Computed values

PBEsol gives CsHgInI6 (P312) a G_Hill of 3.03 GPa, a Hill Young's modulus EH of 8.29 GPa, a single-crystal elastic constant C11 of 18.14 GPa, a single-crystal elastic constant C12 of 10.29 GPa and a single-crystal elastic constant C13 of 7.82 GPa.

PET-OMat-S (machine-learned potential) gives Nb3VSe10 (P1) a G_Hill of 24.06 GPa, a Hill Young's modulus EH of 61.66 GPa, a maximum phonon frequency at Γ (simulation cell) of 263.4 1/cm, a mixing energy relative to Nb2Se5 and V2Se5 in the C2/c structure of 14.04 meV atom⁻¹, a Hill-averaged Poisson ratio of 0.281 and a vL (polycrystal) of 3.758 km s⁻¹.

PET-OMAD-S (machine-learned potential) gives Pd4Zn2InSn (P4/mmm) a G_Hill of 30.12 GPa, a Hill Young's modulus EH of 84.28 GPa, a single-crystal elastic constant C11 of 201.6 GPa, a single-crystal elastic constant C12 of 84.11 GPa, a single-crystal elastic constant C13 of 132.4 GPa and a single-crystal elastic constant C33 of 153.2 GPa.

MACE-MPA-0 (machine-learned potential) predicts that VIr5 (P4/mmm) has a G_Hill of 172.8 GPa, a Hill Young's modulus EH of 446.5 GPa, a single-crystal elastic constant C11 of 646.3 GPa, a single-crystal elastic constant C12 of 200.6 GPa, a single-crystal elastic constant C13 of 248.2 GPa and a single-crystal elastic constant C33 of 535.0 GPa.

MACE-MPA-0 (machine-learned potential) predicts that Y4PAsBiSb (P2/m) has a G_Hill of 39.44 GPa, a Hill Young's modulus EH of 98.60 GPa, a Hill-averaged Poisson ratio of 0.250, a vL (polycrystal) of 4.413 km s⁻¹, a polycrystalline shear wave velocity of 2.548 km s⁻¹ and a Debye temperature ΘD from the average sound velocity of 280.5 K.

PBEsol predicts that KBaSb (P63/mmc) has a G_Hill of 14.46 GPa, a Hill Young's modulus EH of 36.36 GPa, a single-crystal elastic constant C11 of 45.63 GPa, a single-crystal elastic constant C12 of 24.78 GPa and a single-crystal elastic constant C13 of 9.25 GPa.

PET-OMAD-S (machine-learned potential) gives Ga2AlBSb4 (I-42m) a G_Hill of 30.64 GPa, a Hill Young's modulus EH of 78.09 GPa, a single-crystal elastic constant C11 of 87.76 GPa, a single-crystal elastic constant C12 of 41.20 GPa, a single-crystal elastic constant C13 of 44.78 GPa and a single-crystal elastic constant C33 of 82.07 GPa.

PET-MAD-S 1.6 (machine-learned potential) predicts that ordered In0.125Ga0.125Al0.75N (P3m1) has a G_Hill of 107.2 GPa, a Hill Young's modulus EH of 269.2 GPa, a single-crystal elastic constant C11 of 339.4 GPa, a single-crystal elastic constant C12 of 113.6 GPa, a single-crystal elastic constant C13 of 98.03 GPa and a single-crystal elastic constant C33 of 351.2 GPa.

PET-OMat-S (machine-learned potential) predicts that MgCu2HfTe4 (I-42m) has a G_Hill of 12.27 GPa, a Hill Young's modulus EH of 33.74 GPa, a single-crystal elastic constant C11 of 54.63 GPa, a single-crystal elastic constant C12 of 39.96 GPa, a single-crystal elastic constant C13 of 39.20 GPa and a single-crystal elastic constant C33 of 59.36 GPa.

MACE-MPA-0 (machine-learned potential) gives HfTa3C2N2 (P3m1) a G_Hill of 133.6 GPa, a Hill Young's modulus EH of 347.0 GPa, a single-crystal elastic constant C11 of 486.1 GPa, a single-crystal elastic constant C12 of 196.9 GPa, a single-crystal elastic constant C13 of 171.3 GPa and a single-crystal elastic constant C33 of 531.5 GPa.

PBEsol gives magnesium iron hexahydride (Mg2FeH6) (Fm-3m) (pressurized to 10 GPa) a G_Hill of 80.74 GPa, a Hill Young's modulus EH of 198.3 GPa, a single-crystal elastic constant C11 of 223.7 GPa, a single-crystal elastic constant C12 of 70.67 GPa and a single-crystal elastic constant C44 of 83.68 GPa.

MACE-MPA-0 (machine-learned potential) gives Sn4Ge2Si3C3 (P1) a G_Hill of 29.31 GPa, a Hill Young's modulus EH of 78.60 GPa, a maximum phonon frequency at Γ (simulation cell) of 492.1 1/cm, a mixing energy relative to Ge2SiC and Sn2SiC in the R3m structure of 7.051 meV atom⁻¹, a Hill-averaged Poisson ratio of 0.341 and a hardness (Vickers, empirical estimate) of 4.425 GPa.

SevenNet-l3i5 (machine-learned potential) predicts that LaSc2Cu (P4mm) has a G_Hill of 17.95 GPa, a Hill Young's modulus EH of 47.64 GPa, a single-crystal elastic constant C11 of 72.38 GPa, a single-crystal elastic constant C12 of 25.47 GPa, a single-crystal elastic constant C13 of 37.08 GPa and a single-crystal elastic constant C33 of 68.75 GPa.

Stillinger-Weber (force field) gives Hg3ZnSe2Te2 (Amm2) a G_Hill of 17.77 GPa, a Hill Young's modulus EH of 47.68 GPa, a Hill-averaged Poisson ratio of 0.342, a vL (polycrystal) of 3.110 km s⁻¹, a polycrystalline shear wave velocity of 1.526 km s⁻¹ and a Debye temperature ΘD from the average sound velocity of 165.3 K.

EAM (force field) gives Ta5Mo (Cmmm) a G_Hill of 73.85 GPa, a Hill Young's modulus EH of 197.5 GPa, a Hill-averaged Poisson ratio of 0.337, a vL (polycrystal) of 4.366 km s⁻¹, a polycrystalline shear wave velocity of 2.164 km s⁻¹ and a Debye temperature ΘD from the average sound velocity of 278.2 K.

MACE-MPA-0 (machine-learned potential) gives CsNO3 (R3m) a G_Hill of 4.33 GPa, a Hill Young's modulus EH of 11.85 GPa, a single-crystal elastic constant C11 of 24.94 GPa, a single-crystal elastic constant C12 of 12.65 GPa, a single-crystal elastic constant C13 of 12.64 GPa and a single-crystal elastic constant C33 of 15.63 GPa.

MACE-MPA-0 (machine-learned potential) predicts that K3Ta2AsO9 (P-3m1) has a G_Hill of 116.5 GPa, a Hill Young's modulus EH of 283.4 GPa, a single-crystal elastic constant C11 of 320.5 GPa, a single-crystal elastic constant C12 of 87.68 GPa, a single-crystal elastic constant C13 of 92.73 GPa and a single-crystal elastic constant C33 of 309.9 GPa.

MACE-MPA-0 (machine-learned potential) gives Y2NiGa (P4/mmm) a G_Hill of 34.92 GPa, a Hill Young's modulus EH of 89.71 GPa, a single-crystal elastic constant C11 of 112.6 GPa, a single-crystal elastic constant C12 of 43.00 GPa, a single-crystal elastic constant C13 of 52.20 GPa and a single-crystal elastic constant C33 of 104.8 GPa.

PBEsol gives CsRbHCl (R3m) a G_Hill of 7.07 GPa, a Hill Young's modulus EH of 17.78 GPa, a single-crystal elastic constant C11 of 19.77 GPa, a single-crystal elastic constant C12 of 7.15 GPa and a single-crystal elastic constant C13 of 8.87 GPa.

MACE-MPA-0 (machine-learned potential) predicts that RhCu2In (I-4m2) has a G_Hill of 40.56 GPa, a Hill Young's modulus EH of 110.0 GPa, a single-crystal elastic constant C11 of 154.8 GPa, a single-crystal elastic constant C12 of 112.1 GPa, a single-crystal elastic constant C13 of 113.6 GPa and a single-crystal elastic constant C33 of 151.4 GPa.

SevenNet-l3i5 (machine-learned potential) predicts that Re3SnGe2 (P6/mmm) has a G_Hill of 21.10 GPa, a Hill Young's modulus EH of 60.57 GPa, a single-crystal elastic constant C11 of 212.9 GPa, a single-crystal elastic constant C12 of 155.6 GPa, a single-crystal elastic constant C13 of 112.5 GPa and a single-crystal elastic constant C33 of 221.2 GPa.

MACE-MPA-0 (machine-learned potential) predicts that LaPt2ZnSi2 (P-3m1) has a G_Hill of 28.36 GPa, a Hill Young's modulus EH of 78.71 GPa, a single-crystal elastic constant C11 of 202.9 GPa, a single-crystal elastic constant C12 of 108.0 GPa, a single-crystal elastic constant C13 of 78.95 GPa and a single-crystal elastic constant C33 of 141.6 GPa.

PET-OMat-S (machine-learned potential) gives ordered Ge0.5SiSn0.5C (P3m1) a G_Hill of 65.25 GPa, a Hill Young's modulus EH of 163.1 GPa, a single-crystal elastic constant C11 of 184.7 GPa, a single-crystal elastic constant C12 of 53.98 GPa, a single-crystal elastic constant C13 of 67.56 GPa and a single-crystal elastic constant C33 of 238.5 GPa.

PET-MAD-S 1.6 (machine-learned potential) predicts that Y3HfZr2P6 (C2/m) has a G_Hill of 60.97 GPa, a Hill Young's modulus EH of 152.8 GPa, a maximum phonon frequency at Γ (simulation cell) of 323.2 1/cm, a mixing energy relative to YHfP2 and YZrP2 in the R-3m structure of -1.004 meV atom⁻¹, a Hill-averaged Poisson ratio of 0.253 and a vL (polycrystal) of 5.784 km s⁻¹.

r²SCAN gives Ga2S2Te (I41md) a G_Hill of 22.82 GPa, a Hill Young's modulus EH of 54.67 GPa, a single-crystal elastic constant C11 of 66.54 GPa, a single-crystal elastic constant C12 of 12.09 GPa, a single-crystal elastic constant C13 of 14.85 GPa and a single-crystal elastic constant C33 of 55.39 GPa.

r²SCAN+rVV10 predicts that Na2RuI6 (R-3) has a G_Hill of 7.38 GPa, a Hill Young's modulus EH of 18.96 GPa, a single-crystal elastic constant C11 of 27.58 GPa, a single-crystal elastic constant C12 of 12.31 GPa, a single-crystal elastic constant C13 of 8.52 GPa and a single-crystal elastic constant C33 of 20.81 GPa.

PET-MAD-S 1.6 (machine-learned potential) gives BiInF4 (C2/c) a G_Hill of 12.72 GPa, a Hill Young's modulus EH of 29.97 GPa, a Hill-averaged Poisson ratio of 0.178, a vL (polycrystal) of 2.399 km s⁻¹, a polycrystalline shear wave velocity of 1.502 km s⁻¹ and a Debye temperature ΘD from the average sound velocity of 182.6 K.

PET-OMAD-S+D3(BJ) (machine-learned potential) predicts that ordered Ba2PCl0.5Br0.5 (P2/m) has a G_Hill of 17.53 GPa, a Hill Young's modulus EH of 44.54 GPa, a Hill-averaged Poisson ratio of 0.270, a vL (polycrystal) of 3.518 km s⁻¹, a polycrystalline shear wave velocity of 1.974 km s⁻¹ and a Debye temperature ΘD from the average sound velocity of 202.8 K.

MACE-MPA-0 (machine-learned potential) gives Sc3Pd2Ag (P4/mmm) a G_Hill of 30.37 GPa, a Hill Young's modulus EH of 81.44 GPa, a single-crystal elastic constant C11 of 114.9 GPa, a single-crystal elastic constant C12 of 70.99 GPa, a single-crystal elastic constant C13 of 70.01 GPa and a single-crystal elastic constant C33 of 115.2 GPa.

PBEsol predicts that Sr3In2O5Se (P4/mmm) has a G_Hill of 26.50 GPa, a Hill Young's modulus EH of 72.02 GPa, a single-crystal elastic constant C11 of 150.4 GPa, a single-crystal elastic constant C12 of 114.8 GPa and a single-crystal elastic constant C13 of 49.15 GPa.

r²SCAN predicts that Mg2VO3 (C2/m) has a G_Hill of 126.4 GPa, a Hill Young's modulus EH of 305.5 GPa, a maximum spin magnetic moment on a single atom of 2.283 Bohr magnetons, a Hill-averaged Poisson ratio of 0.209, a vL (polycrystal) of 8.927 km s⁻¹ and a polycrystalline shear wave velocity of 5.416 km s⁻¹.

PET-MAD-S 1.6 (machine-learned potential) gives MgScZr (P3m1) a G_Hill of 21.03 GPa, a Hill Young's modulus EH of 55.55 GPa, a single-crystal elastic constant C11 of 93.98 GPa, a single-crystal elastic constant C12 of 35.94 GPa, a single-crystal elastic constant C13 of 24.77 GPa and a single-crystal elastic constant C33 of 105.9 GPa.